Crystal	Space group	Case	Functional	Remark	Result
otherwise H-saturated Ge(110)	-	reaction GeCl2(g) → GeCl2* (addition to dangling bonds; the Ge atom bridges the two sites) at two bonded surface atoms (bare Ge and bare Ge), 1.36 nm² cell	HSE06-D3(BJ)//r2SCAN+rVV10 with a ωB97M-V cluster correction	r2SCAN+rVV10 missed its lab check on barriers; a barrierless path may exist; a lower path may exist	surface reaction barrier from the adsorbed reactant, E$_{act}$ 0.25 eV; E$_{TS}$ relative to separated reactants -0.57 eV; reverse reaction barrier 0.19 eV
amorphous 1:1:4 indium-gallium-zinc oxide	-	Zn atom (bonded to 4 O; 2.45 Å from the defect) at an O vacancy with one H 2.1 Å away (charge -1; as H on metal; the missing O was bonded to 1 Ga and 2 Zn; the metals nearest to the vacant site are Ga at 1.5 Å, Zn at 1.6 Å, Zn at 1.9 Å, Ga at 3.3 Å and Zn at 3.4 Å)	r²SCAN	such values missed their lab check; a learned potential made the glass; it may ionize in a larger cell; metals trap two of the electrons, and in HSE06 such forms are almost never as stable as charge +1	nuclear quadrupole coupling constant C_Q of ⁶⁷Zn -23.2 MHz; quadrupolar asymmetry 0.88
fluorinated rutile SnO2(110), with 9.3 F per nm²	-	reaction Sn* + 4 F* + 2 Hdmae(g) → Sn vacancy + SnF2(dmae)2(g) + 2 HF(g) (dmae = 2-dimethylaminoethoxide) at a top Sn atom (originally bonded to 5 O and 1 F), 1.29 nm² cell	HSE06-D3(BJ)//r2SCAN+rVV10	r2SCAN+rVV10 missed its lab check on which materials etch; sensitive to the slab's thickness	overall reaction energy, normalised to the number of atoms removed 4.59 eV
alpha-quartz O$_{2}$Si	-	Cu$_{\mathrm{i}}$-Hf$_{\mathrm{Si}}$ complex, in its lowest form at each charge	DD-r2SCAN	not checked against measurements	ε(+2/+1) − E$_{v}$ 3.62 eV; pressure coefficient of the (+2/+1) transition level relative to the valence band maximum 83 meV/GPa; d[E$_{C}$ − ε(+2/+1)]/dP 46 meV/GPa
MoOBr(ads) → MoO(ads) + Br(ads) on tetragonal MoSi$_{2}$(110) (Mo/Si termination)	-	-	harmonic transition-state theory on optB88-vdW//rev-vdW-DF2	the same calculation in rev-vdW-DF2 missed its lab check on barriers	log10 of the rate constant of the forward reaction in s⁻¹ at 200 °C -6.2; log10 of the rate constant of the forward reaction in s⁻¹ at 300 °C -2.9; log10 of the rate constant of the forward reaction in s⁻¹ at 400 °C -0.6; common logarithm of the rate constant of the back reaction in s⁻¹ per site, at 300 °C and unit coverages 7.2
Pd$_{2}$Si	P$\bar{6}$2m	freestanding NW (wire axis ∥ [0001], D = 1.24 nm), 30 atoms per repeat, as Pd20Si10	RPBE on rescaled r2SCAN geometries	this method missed its lab check on elements' work functions	work function Φ 4.42 eV
initially bare β-Si3N4(10-10), after replacing 4.5 N per nm² by 3 Br each	-	1.32 nm² cell	r2SCAN+rVV10	a rebuilt layer, which a real surface needn't reach; from a provisional projection	bond-averaged ICOHP before surface treatment for the retained back bonds to nitrogen of a raised surface silicon atom binding 2 added Br -8.20 eV; mean ICOHP of unbroken Si–N backbonds after surface modification (lifted surface Si bound to 2 added Br) -7.58 eV
Cu	Fm-3m	cleavage through a sheet of Ca on Cu sites in the (100) plane, 3.92 Ca per nm² or 1 per 4 primitive cells of the plane, neutral cell, cut between atomic planes 1.79 Å apart	RPBE on rescaled r2SCAN geometries	the same calculation in r2SCAN missed its lab check	change in relaxed ideal work of fracture per Ca atom (energy at the new surface minus that in the bulk, negative if embrittling) -2.10 eV; relaxed (W$_{sep}$ − W$_{sep}$,pure)/W$_{sep}$,pure -50.1 %
H$_{2}$(ads) → 2 H(ads) on Si-terminated tetragonal WSi$_{2}$(112), O precoverage 12.1 nm⁻²	-	1.24 nm² cell	rev-vdW-DF2	the barrier may be too high, as the path starts above the reactants' lowest state; the surface itself rearranges; the layer rearranges into a higher form than its reference, and a lower one may exist; may include a further rebuilding of the surface	d(H–H) at the saddle point for the bond being cleaved 0.98 angstrom; magnitude of the imaginary frequency at the transition state in the rigid-slab approximation 633 1/cm; net Bader charge of the adsorbate at the transition state -0.35 e; zero-point energy correction to the forward activation energy -0.01 eV
Al$_{3}$Pd$_{2}$	P$\bar{3}$m1	(10$\bar{1}$0) surface, D513 structure, 18.2 Å slab, relaxed in the 1×1 cell, cut between atomic planes 1.22 Å apart, with Al outermost on one side and Pd and Al on the other, on the side cut with Pd and Al outermost, for the Al atom 0.13 Å below the outermost atom	r²SCAN	-	z − z$_{bulk}$ (z along the outward surface normal) -0.30 angstrom; in-plane shift Δr$_{∥}$ from the bulk lattice site 0.01 angstrom; Bader effective charge Q 1.50 e; d$_{min}$(Al-Pd) 2.508 angstrom
reaction of SiH$_{3}$N(CH$_{3}$)$_{2}$ with HBr to form SiH$_{3}$Br and HN(CH$_{3}$)$_{2}$ in the gas phase	-	-	ωB97M-V//ωB97X-D3(BJ)	-	reaction enthalpy ΔH$_{r}$ (298 K) -36.2 kJ mol⁻¹; Gibbs free energy of reaction at 100 °C and 1 bar -39.4 kJ mol⁻¹; Gibbs free energy of reaction at 200 °C and 1 bar -40.2 kJ mol⁻¹; Gibbs free energy of reaction at 300 °C and 1 bar -40.8 kJ mol⁻¹; Gibbs free energy of reaction at 400 °C and 1 bar -41.3 kJ mol⁻¹
clean Y$_{2}$O$_{3}$(111), bixbyite (D5_3) structure	-	reaction Y* + GeCl4(g) → [1 Ge in Y's place, with 1 Cl adsorbed]* + YCl3(g) at a top Y atom (originally bonded to 5 O), 1.94 nm² cell	RPBE//r2SCAN+rVV10	not checked against measurements	reaction energy ΔE of the surface conversion -0.50 eV